Calculated properties

| Formula | Space group | System | Method | net spin moment [μB per atom] |
|---|---|---|---|---|
| tetragonal Co2K5S4Br | I4mm | - | HSE06 | 0.00 |
| CoGaGe | P4/nmm | +2.4% biaxial strain in the (001) plane, other dimensions held | rSCAN | 0.23 |